At the PET-MAD-S 1.6 (machine-learned potential) level, Al4SrZn3 (P4/mmm) shows a formation energy of -0.22 eV/atom.
According to PBEsol, CdLi2SSeSiTe2 (Cm) has a formation energy of -0.67 eV/atom.
According to LDA, BSi2Ti6 (P-62m) (remark: doubtful: it includes the strain energy of another functional's geometry) has a formation energy of -0.70 eV/atom.
At the HSE06 level, NbCoSi (F-43m) shows a formation energy of -0.55 eV/atom.
According to PBEsol, As4BiGa2In3 (R3m) has a formation energy of -0.12 eV/atom.
According to HSE06, HfMoNi6 (P-6m2) has a formation energy of -0.16 eV/atom.
At the PET-OMAD-S (machine-learned potential) level, InRu2Ta (Fm-3m) shows a formation energy of -0.30 eV/atom.
At the r2SCAN+rVV10 level, GaMoNbTi (P4mm) shows a formation energy of -0.36 eV/atom.
At the r²SCAN level, BeS2Zn (Pmn21) shows a formation energy of -1.10 eV/atom.
At the r2SCAN+D3(BJ) level, HgMg3O4 (Pmm2) (remark: doubtful: it includes the strain energy of another functional's geometry) shows a formation energy of -2.20 eV/atom.
According to SevenNet-0 (machine-learned potential), Mo4Nb2W3 (P-3m1) has a formation energy of -0.16 eV/atom.
At the TM level, O8Se2SnTl2 (R-3m) shows a formation energy of -0.93 eV/atom.
At the PBEsol level, CaCl2Cs2I2 (I4/mmm) shows a formation energy of -2.07 eV/atom.
At the SevenNet-0 (machine-learned potential) level, AlLa2Ni8Si (Immm) shows a formation energy of -0.52 eV/atom.
At the BEEF-vdW level, BiNaTe2Zr2 (R-3m) shows a formation energy of -0.63 eV/atom.
At the HSE06 level, Ca2CdBi2 (Cmc21) shows a formation energy of -0.77 eV/atom.
At the PBEsol level, AlCNNb3 (P-3m1) shows a formation energy of -0.77 eV/atom.
According to HSE06, GeMnN2 (P63/mmc) (remark: doubtful) has a formation energy of 0.24 eV/atom.
According to MACE-MPA-0 (machine-learned potential), HfTi2MoN4 (P3m1) has a formation energy of -1.34 eV/atom.
According to PBEsol, InGa2AlSb4 (Cm) has a formation energy of -0.10 eV/atom.
According to MACE-MPA-0 (machine-learned potential), SnCo3Ge2 (P6/mmm) has a formation energy of -0.25 eV/atom.
At the LDA level, Fe2Ge4IrRuSr2 (C222) (remark: doubtful: it includes the strain energy of another functional's geometry) shows a formation energy of -0.47 eV/atom.
At the HSE06 level, CdHgZn2TeSe3 (Cm) shows a formation energy of -0.64 eV/atom.
According to BEEF-vdW, CuGaHg2S3Te (P1) has a formation energy of -0.29 eV/atom.